DFT results

crystal & case & theory & remark & result \\
\hline
Cu (111), bare & reaction Hf(NMe2)4 → Hf(NMe2)3* + NMe2* (Hf(NMe2)4 = tetrakis(dimethylamido)hafnium) at a full inhibitor layer of butanethiol (bound by BuSH → C4H9S* + ½ H2; 6.1 per nm²), less one molecule per cell,, supercell area 1.48 nm², p$_{gas}$ = 10 Pa & transition-state theory on optB88-vdW//r2SCAN+rVV10 & not checked against measurements; a surface atom is drawn up, over an unknown barrier; from a constrained structure, not a true saddle; its electronic state is in doubt; the final products' energy is unknown; with estimated vibrations & common logarithm of the net per-site reaction rate in s⁻¹ at 150 °C, competition from other reactions ignored -42.5; common logarithm of the net per-site reaction rate in s⁻¹ at 250 °C, competition from other reactions ignored -35.4; common logarithm of the net per-site reaction rate in s⁻¹ at 350 °C, competition from other reactions ignored -30.5 \\
bare Ru(0001) & reaction C6H13S* + H2O → HexSH + OH* at a full inhibitor layer of hexanethiol (bound by HexSH → C6H13S* + ½ H2; 5.7 per nm²), 1.57 nm² cell, gas at 10 Pa & transition-state theory on optB88-vdW//r2SCAN+rVV10 & r2SCAN+rVV10 missed its lab check on layers' densities and losses; a higher saddle may lie on the way; the loss may only thin the layer & common logarithm of the net per-site reaction rate in s⁻¹ at 150 °C, competition from other reactions ignored -24.0; common logarithm of the net per-site reaction rate in s⁻¹ at 250 °C, competition from other reactions ignored -18.0; common logarithm of the net per-site reaction rate in s⁻¹ at 350 °C, competition from other reactions ignored -14.0; common logarithm of the net per-site reaction rate in s⁻¹ at 450 °C, competition from other reactions ignored -11.1 \\
a-SiO$_{2}$ with an OH site density of 4.1 sites/nm² & reaction O-H* + Hf(MeCp)2Me(OMe) → O-Hf(MeCp)2(OMe)* + CH4 (Hf(MeCp)2Me(OMe) = methoxo(methyl)bis(methylcyclopentadienyl)hafnium) at a full inhibitor layer of acetic acid (bound by AcOH + OH* → C2H3O2* + H2O; 3.4 per nm²), less one molecule per cell,, supercell area 1.45 nm², p$_{gas}$ = 10 Pa & transition-state theory on optB88-vdW//r2SCAN+rVV10 & not checked against measurements; one patch of a glass that a learned potential made; the slab has a lower form; with estimated vibrations & common logarithm of the net per-site reaction rate in s⁻¹ at 150 °C, competition from other reactions ignored 1.4; common logarithm of the net per-site reaction rate in s⁻¹ at 250 °C, competition from other reactions ignored 1.0; common logarithm of the net per-site reaction rate in s⁻¹ at 350 °C, competition from other reactions ignored 0.5 \\
amorphous Si3N4 with 4.3 NH2 and 4.3 NH per nm² & reaction C11H19O2* + H* → Hthd at a full inhibitor layer of 2,2,6,6-tetramethyl-3,5-heptanedione (enol) (bound by Hthd + NH2* → C11H19O2* + NH3; 1.7 per nm²), 1.16 nm² cell & transition-state theory on HSE06-D3(BJ)//r2SCAN+rVV10 & r2SCAN+rVV10 missed its lab check on layers' densities and losses; its edge-sharing tetrahedra may be unusually reactive; no saddle was found; one patch of a glass that a learned potential made; the slab has a lower form & common logarithm of the net per-site reaction rate in s⁻¹ at 150 °C, competition from other reactions ignored -27.4; common logarithm of the net per-site reaction rate in s⁻¹ at 250 °C, competition from other reactions ignored -18.5; common logarithm of the net per-site reaction rate in s⁻¹ at 350 °C, competition from other reactions ignored -12.6; common logarithm of the net per-site reaction rate in s⁻¹ at 450 °C, competition from other reactions ignored -8.3 \\
a-HfO$_{2}$ with an OH site density of 6.7 sites/nm² & reaction O-H* + ZrCl4 → O-ZrCl3* + HCl, supercell area 1.19 nm², p$_{gas}$ = 10 Pa & transition-state theory on optB88-vdW//r2SCAN+rVV10 & r2SCAN+rVV10 missed its lab check on sticking probabilities; includes a surface proton's move; one patch of a glass that a learned potential made; with estimated vibrations & common logarithm of the net per-site reaction rate in s⁻¹ at 150 °C, competition from other reactions ignored 2.8; common logarithm of the net per-site reaction rate in s⁻¹ at 250 °C, competition from other reactions ignored 4.1; common logarithm of the net per-site reaction rate in s⁻¹ at 350 °C, competition from other reactions ignored 4.1; common logarithm of the net per-site reaction rate in s⁻¹ at 450 °C, competition from other reactions ignored 4.1 \\
a-Al$_{2}$O$_{3}$ with an OH site density of 7.2 sites/nm² & reaction [C4H9O3P]H* + MoO2Cl2 → [C4H9O3P]MoO2Cl* + HCl at a full inhibitor layer of butylphosphonic acid (bound by BuPO3H2 + OH* → PC4H10O3* + H2O; 5.4 per nm²), less one molecule per cell,, supercell area 1.11 nm², p$_{gas}$ = 10 Pa & transition-state theory on rev-vdW-DF2//r2SCAN+rVV10 & not checked against measurements; no saddle was found; one patch of a glass that a learned potential made; the products lie above the transition state; the reference layer relaxed to a lower form; the slab has a lower form; with estimated vibrations & common logarithm of the net per-site reaction rate in s⁻¹ at 250 °C, competition from other reactions ignored 0.3; common logarithm of the net per-site reaction rate in s⁻¹ at 400 °C, competition from other reactions ignored 0.0; common logarithm of the net per-site reaction rate in s⁻¹ at 550 °C, competition from other reactions ignored -0.1 \\
bare Mo(110) & reaction FC6H4NH2 → C6H5FN* + H* (by N-H scission), 1.12 nm² cell, gas at 10 Pa & transition-state theory on rev-vdW-DF2//r2SCAN+rVV10 & this method missed its lab check on sticking probabilities & common logarithm of the net per-site reaction rate in s⁻¹ at 150 °C, competition from other reactions ignored 4.3; common logarithm of the net per-site reaction rate in s⁻¹ at 250 °C, competition from other reactions ignored 4.3; common logarithm of the net per-site reaction rate in s⁻¹ at 350 °C, competition from other reactions ignored 4.3; common logarithm of the net per-site reaction rate in s⁻¹ at 450 °C, competition from other reactions ignored 4.3 \\
W (110), bare & reaction HfCp(NMe2)3 → C11H22HfN3* + H* (by C-H scission; HfCp(NMe2)3 = (cyclopentadienyl)tris(dimethylamido)hafnium) at a full inhibitor layer of acetic acid (bound by AcOH → C2H3O2* + ½ H2; 7.4 per nm²), less one molecule per cell,, supercell area 1.48 nm², p$_{gas}$ = 10 Pa & transition-state theory on r2SCAN+rVV10 & not checked against measurements; a product has no bond to the surface, and might desorb; assumes that the H is carried off; with estimated vibrations & common logarithm of the net per-site reaction rate in s⁻¹ at 150 °C, competition from other reactions ignored -28.7; common logarithm of the net per-site reaction rate in s⁻¹ at 250 °C, competition from other reactions ignored -24.6; common logarithm of the net per-site reaction rate in s⁻¹ at 350 °C, competition from other reactions ignored -21.8 \\
TiN(111), with a full layer of O in the places of the next N, and H on one O in three & reaction O-H* + Ru(tmm)(CO)3 → O-Ru(CO)3(tmm·H)* (Ru(tmm)(CO)3 = tricarbonyl(trimethylenemethane)ruthenium) at a full inhibitor layer of trimethoxy(propyl)silane (bound by Si(nPr)(OMe)3 + H* → SiC5H13O2* + CH4O; 1.8 per nm²), 1.62 nm² cell, gas at 10 Pa & transition-state theory on rev-vdW-DF2//r2SCAN+rVV10 & not checked against measurements; from a constrained structure, not a true saddle; the product can fall back, so it assumes a further step that takes 1 s; with estimated vibrations & common logarithm of the net per-site reaction rate in s⁻¹ at 150 °C, competition from other reactions ignored -27.0; common logarithm of the net per-site reaction rate in s⁻¹ at 250 °C, competition from other reactions ignored -24.5; common logarithm of the net per-site reaction rate in s⁻¹ at 350 °C, competition from other reactions ignored -22.8 \\
hydroxylated m-ZrO$_{2}$(-111) with 4.5 × 10¹⁴ bridging OH/cm² & reaction O-H* + butanal → O-(butanal·H)*, supercell area 1.33 nm², p$_{gas}$ = 10 Pa & transition-state theory on ωB97M-V//r2SCAN+rVV10 & r2SCAN+rVV10 missed its lab check on sticking probabilities; includes a rearrangement of the surface; the product can fall back, so it assumes a further step that takes 1 s & common logarithm of the net per-site reaction rate in s⁻¹ at 150 °C, competition from other reactions ignored -9.3; common logarithm of the net per-site reaction rate in s⁻¹ at 250 °C, competition from other reactions ignored -10.2; common logarithm of the net per-site reaction rate in s⁻¹ at 350 °C, competition from other reactions ignored -10.9; common logarithm of the net per-site reaction rate in s⁻¹ at 450 °C, competition from other reactions ignored -11.5 \\
Si(100)-2×1:H, with a single H on every dimer atom & reaction Si-H* + Ru(EtCp)2 → Si-Ru(EtCp)* + EtCpH (Ru(EtCp)2 = bis(ethylcyclopentadienyl)ruthenium) at a full inhibitor layer of butylphosphonic acid (bound by BuPO3H2 + H* → PC4H10O3* + H2; 5.1 per nm²), less one molecule per cell,, supercell area 1.18 nm², p$_{gas}$ = 10 Pa & transition-state theory on HSE06-D3(BJ)//r2SCAN+rVV10 & not checked against measurements; a structure isn't fully relaxed; a surface atom is drawn up, over an unknown barrier; from a constrained structure, not a true saddle; its electronic state is in doubt; other bonds change too; the final products' energy is unknown; with estimated vibrations & common logarithm of the net per-site reaction rate in s⁻¹ at 150 °C, competition from other reactions ignored -81.3; common logarithm of the net per-site reaction rate in s⁻¹ at 250 °C, competition from other reactions ignored -66.4; common logarithm of the net per-site reaction rate in s⁻¹ at 350 °C, competition from other reactions ignored -56.3 \\
a-TiO$_{2}$ with an OH site density of 4.1 sites/nm² & reaction C6H6N* + H2O → aniline + OH* at a full inhibitor layer of aniline (bound by aniline + OH* → C6H6N* + H2O; 2.7 per nm²), supercell area 1.46 nm², p$_{gas}$ = 10 Pa & transition-state theory on rev-vdW-DF2//r2SCAN+rVV10 & r2SCAN+rVV10 missed its lab check on layers' densities and losses; a lower path may exist; one patch of a glass that a learned potential made & common logarithm of the net per-site reaction rate in s⁻¹ at 150 °C, competition from other reactions ignored 2.1; common logarithm of the net per-site reaction rate in s⁻¹ at 250 °C, competition from other reactions ignored 1.8; common logarithm of the net per-site reaction rate in s⁻¹ at 350 °C, competition from other reactions ignored 1.7; common logarithm of the net per-site reaction rate in s⁻¹ at 450 °C, competition from other reactions ignored 1.6 \\